formula & space group & system & functional & remark & work function [eV] \\
\hline
Bh CoPt & P-6m2 & (11-20) surface, 6.7 Å film & PBEsol & - & 5.01 \\
HfWO4 & Cmmm & (010) surface, 10.4 Å film & r2SCAN & - & 3.28 \\
Sn$_{2}$PtS$_{4}$Se$_{2}$ & - & Sb dopant on a Se site in a sheet, 1 in 6 & RPBE & doubtful & 5.65 \\
antifluorite Mg$_{2}$Ge & Fm$\bar{3}$m & (3 1 1) facet, 13.4 Å film & LAK & - & 3.83 \\
CdSnPAs & R3m & (11$\bar{2}$0) facet, 6.4 Å film & PBE & - & 5.09 \\
titanium molybdenum phosphide TiMoP$_{2}$ & Imm2 & (0 1 0) facet, 5.0 Å film & PBE & - & 4.42 \\
tin magnesium titanium telluride SnMgTiTe$_{4}$ & - & neutral Sn on the Mg site in a sheet, 28-atom cell & PBE & doubtful & 4.85 \\
CoNiCu & C2/m & (100) surface, 12.2 Å film & PBE & - & 5.21 \\
WCrSi4 & Cmmm & (100) surface, 8.9 Å film & PBE & doubtful & 4.45 \\
Y-V-Al compound YVAl$_{6}$ & I4mm & (1 0 0) facet, 10.0 Å film & LDA & - & 4.23 \\
lanthanum nickel silicide LaNiSi & I4$_{1}$md & (1 1 0) facet, 7.4 Å film & PW91 & - & 3.02 \\
calcium beryllium germanide CaBe$_{2}$Ge$_{2}$ & P4/nmm & (1 0 0) facet, 6.0 Å film & PBE & - & 4.15 \\